{"formula": "zirconium triselenide", "case": "two-dimensional structure, +4.8% biaxial strain in its plane", "xc": "DFT-LDA", "ionization energy [eV]": 5.69}
{"formula": "indium monotelluride", "case": "two-dimensional structure", "xc": "HSE06@PBE", "ionization energy [eV]": 5.76}
{"formula": "SnInSbTe4", "case": "two-dimensional structure", "xc": "revTPSS", "remark": "doubtful", "ionization energy [eV]": 5.19}
{"formula": "ordered SnSe0.5Te0.5", "case": "two-dimensional structure", "xc": "DFT (PBEsol)", "ionization energy [eV]": 4.05}
{"formula": "tungsten disulfide", "case": "two-dimensional structure, -0.5% biaxial strain in its plane", "xc": "r2SCAN meta-GGA", "ionization energy [eV]": 5.88}
{"formula": "neptunium triiodide", "case": "two-dimensional structure", "xc": "PBEsol+U", "ionization energy [eV]": 5.90}
{"formula": "aluminum monoselenide", "case": "two-dimensional structure", "xc": "r2SCAN meta-GGA", "ionization energy [eV]": 6.04}
{"formula": "zirconium diselenide", "case": "two-dimensional structure, on the lattice of ZrS2", "xc": "HSE06 hybrid DFT", "ionization energy [eV]": 5.84}